Computed values

We ran SCAN on TaWReAsP2 in Cm (remark: doubtful: it includes the strain energy of another functional's geometry) and found that its E_form is -0.26 eV per atom.
When ordered Ca0.5Sr0.5O2 in C2/m, monoclinic is calculated with DFT-LDA (remark: doubtful: it includes the strain energy of another functional's geometry), the E_form is -2.32 eV per atom.
When CsLiNb2S6 in R32, rhombohedral is calculated with GGA-PBE (remark: doubtful: it includes the strain energy of another functional's geometry), the E_form is -0.86 eV per atom.
When TaW2Mo in Pmmm is calculated with GGA-PBEsol, the E_form is -0.11 eV per atom.
We ran PET-MAD-S 1.6 (machine-learned potential) on Y2In3GaN6 in Cm, monoclinic and found that its E_form is -0.67 eV per atom.
We ran GGA-PBEsol on WSiC2 in P6_3mc, hexagonal (remark: doubtful: it includes the strain energy of another functional's geometry) and found that its E_form is 0.31 eV per atom.
We ran PET-OMAD-S (machine-learned potential) on YSc5N6 in P2/m, monoclinic and found that its E_form is -2.03 eV per atom.
We ran MACE-MPA-0 (machine-learned potential) on Ba4PbZr5O15 in P4/mmm, tetragonal and found that its E_form is -3.21 eV per atom.
We ran PBE+D3(BJ) on ordered TiSe0.5Te1.5 in P3m1, trigonal and found that its E_form is -0.68 eV per atom.
When La2FeAlO6 in P4/mmm, tetragonal is calculated with RPBE (remark: doubtful: it includes the strain energy of another functional's geometry), the E_form is -2.60 eV per atom.
When NaVS2 in R3m is calculated with GGA-PBEsol, the E_form is -1.03 eV per atom.
When Tm2Fe3Al9 in Cmcm, orthorhombic is calculated with GGA-PBE, the E_form is -0.41 eV per atom.
We ran DFT-LDA on MoSSe in P-6m2, hexagonal (remark: doubtful: it includes the strain energy of another functional's geometry) and found that its E_form is -0.90 eV per atom.
We ran GGA-PBE on TbNi4As2 in P4_2/mnm, tetragonal and found that its E_form is -0.63 eV per atom.
When Pb4Cr2O7 in Cmce, orthorhombic is calculated with PBE+U, the E_form is -1.65 eV per atom.
When Hf3Nb2N5 in R-3m, rhombohedral is calculated with SevenNet-0 (machine-learned potential), the E_form is -1.47 eV per atom.